DFT results

formula, theory, remark, result
"10^18 cm⁻³ Li-doped CuAlS2 from growth at 450 °C, Cu share 0.75 and anion share 1", VASP (PBEsol with hybrid band edges), -, log10 of the hole concentration in cm⁻³ 15.14; log₁₀(compensating charge density/cm⁻³) 16.28; dopant supersaturation -0.763 eV
"4H-SiC, doped with 10^20.1 cm⁻³ Al, grown at 2200 °C with anion share 1 and 10^−1 bar of hydrogen, annealed at 1200 °C", VASP (PBEsol with hybrid band edges), "hydrogen from H2 or its compound with the anion, whichever gives it the lower chemical potential", log10 of the hole concentration in cm⁻³ 17.72; acceptor energy level 0.354 eV; log10 of the solubility limit in cm⁻³ 20.36; dopant supersaturation -0.206 eV
Li-doped (10^19.6 cm⁻³) SnS alloyed with 50% SnSe and grown at 650 °C with an anion share of 1, our DFT code (r2SCAN), -, log10 of the hole concentration in cm⁻³ 20.34; log₁₀(compensating charge density/cm⁻³) 15.07; dopant supersaturation -0.263 eV
"GaSe, doped with 10^18.3 cm⁻³ Cd, grown at 900 °C with anion share 1", our DFT code (r2SCAN), -, log10 of the hole concentration in cm⁻³ 17.70; log₁₀(compensating charge density/cm⁻³) 14.59; dopant supersaturation 0.105 eV
"10^15 cm⁻³ As-doped CuGaSe2 from growth at 350 °C, Cu share 0.9 and anion share 1", VASP (PBEsol with hybrid band edges), -, log10 of the hole concentration in cm⁻³ 16.49; acceptor energy level 0.0597 eV; log₁₀(compensating charge density/cm⁻³) 18.93; dopant supersaturation -0.267 eV
"GaSb:Be ([Be] = 10^20.23 cm⁻³, growth temperature 700 °C, anion share 0.82)", our DFT code (r2SCAN), -, log10 of the hole concentration in cm⁻³ 20.23; acceptor energy level 0.00997 eV; log₁₀(compensating charge density/cm⁻³) 15.72; dopant supersaturation -0.261 eV
"GaSb:Zn ([Zn] = 10^20.21 cm⁻³, growth temperature 700 °C, anion share 0.6)", HSE (33% exact exchange) defect energies in mass action, -, log10 of the hole concentration in cm⁻³ 20.21; log₁₀(compensating charge density/cm⁻³) 16.8; dopant supersaturation -0.229 eV
"GaAs, doped with 10^18.3 cm⁻³ Zn, grown at 800 °C with anion share 0.94", VASP (PBEsol with hybrid band edges), -, log10 of the hole concentration in cm⁻³ 18.27; log10 of the solubility limit in cm⁻³ 20.03; dopant supersaturation -0.743 eV
"SnSe, doped with 10^19.08 cm⁻³ Na, grown at 700 °C with anion share 1", VASP (PBEsol with hybrid band edges), -, log10 of the hole concentration in cm⁻³ 19.78; log10 of the solubility limit in cm⁻³ 20.44; dopant supersaturation -0.440 eV
"Si:Ga (N_Ga = 10^20.4 cm⁻³, T_growth = 400 °C)", VASP (PBEsol with hybrid band edges), -, log10 of the hole concentration in cm⁻³ 20.04; acceptor energy level 0.0431 eV; dopant supersaturation 0.746 eV
silicon containing 10^20.16 thallium atoms per cm³ and grown at 900 °C, our DFT code (r2SCAN), -, log10 of the hole concentration in cm⁻³ 19.55; acceptor energy level 0.122 eV
"SnS:Na ([Na] = 10^19.5 cm⁻³, growth temperature 350 °C, anion share 1)", VASP (PBEsol with hybrid band edges), -, log10 of the hole concentration in cm⁻³ 19.50; acceptor energy level 0.00140 eV; log₁₀(compensating charge density/cm⁻³) 12.58; dopant supersaturation -0.107 eV
ZnSe doped to 10^19.55 cm⁻³ with nitrogen and grown at 900 °C in 10^0 bar of hydrogen with the anion chemical potential a fraction 0 of the way from the anion-poor to the anion-rich limit, our DFT code (r2SCAN), -, log10 of the hole concentration in cm⁻³ 18.41; log₁₀(compensating charge density/cm⁻³) 17.53; dopant supersaturation 0.0509 eV
"GaAs, doped with 10^18.5 cm⁻³ Be, grown at 600 °C with anion share 0.5", our DFT code (r2SCAN), -, log10 of the hole concentration in cm⁻³ 18.50; dopant supersaturation -0.721 eV
"Ge:Ga (N_Ga = 10^20.3 cm⁻³, T_growth = 700 °C)", VASP (PBEsol with hybrid band edges), -, log10 of the hole concentration in cm⁻³ 20.30
"ZnTe:As ([As] = 10^19.33 cm⁻³, growth temperature 1000 °C, anion share 0.42)", VASP (PBEsol with hybrid band edges), -, log10 of the hole concentration in cm⁻³ 19.32; acceptor energy level 0.0495 eV; log₁₀(compensating charge density/cm⁻³) 17.57; dopant supersaturation -0.0169 eV
"WS2:As ([As] = 10^19 cm⁻³, growth temperature 900 °C, anion share 0.1)", VASP (PBEsol), -, log10 of the hole concentration in cm⁻³ 18.40; dopant supersaturation -0.266 eV
"c-BN with 10^18.7 cm⁻³ of Be incorporated during growth (1700 °C, anion share 1, 10^−3.5 bar hydrogen) and a subsequent anneal at 575 °C", VASP (PBEsol), "hydrogen from H2 or its compound with the anion, whichever gives it the lower chemical potential", log10 of the hole concentration in cm⁻³ 18.01; acceptor energy level 0.174 eV; dopant supersaturation -0.968 eV
Mg-doped (10^17 cm⁻³) GaAs alloyed with 5% GaP and grown at 750 °C with an anion share of 0, our DFT code (r2SCAN), -, log10 of the hole concentration in cm⁻³ 17.15; log10 of the solubility limit in cm⁻³ 18.88; dopant supersaturation -0.540 eV
"ZnTe, doped with 10^19.66 cm⁻³ P, grown at 1000 °C with anion share 0.22", HSE (33% exact exchange) defect energies in mass action, -, log10 of the hole concentration in cm⁻³ 19.62
"AlSb with 45% AlAs, doped with 10^17.4 cm⁻³ Be, grown at 900 °C with anion share 0.5", our DFT code (r2SCAN), -, log10 of the hole concentration in cm⁻³ 17.34; log₁₀(compensating charge density/cm⁻³) 12.81; log10 of the solubility limit in cm⁻³ 19.81; dopant supersaturation -0.952 eV
"solid solution of 35 mol% AlAs in GaAs, Zn-doped at a level of 10^18.4 cm⁻³, grown under hydrogen (10^−1 bar, 800 °C, anion share 0.6) and thermally annealed at 400 °C", HSE (33% exact exchange) defect energies in mass action, -, log10 of the hole concentration in cm⁻³ 18.14; dopant supersaturation -0.565 eV
Ge co-doped with Ga (10^20.28 cm⁻³) and Sn (10^20.5 cm⁻³) and grown at 870 °C, VASP (PBEsol with hybrid band edges), -, log10 of the hole concentration in cm⁻³ 20.28; acceptor energy level 0.00817 eV; log₁₀(compensating charge density/cm⁻³) 14.28; log10 of the solubility limit in cm⁻³ 20.65; dopant supersaturation -0.254 eV
Cd-doped (10^16.7 cm⁻³) InSe alloyed with 20% GaSe and grown at 650 °C with an anion share of 1, VASP (PBEsol with hybrid band edges), an upper limit, log10 of the hole concentration in cm⁻³ 0.0000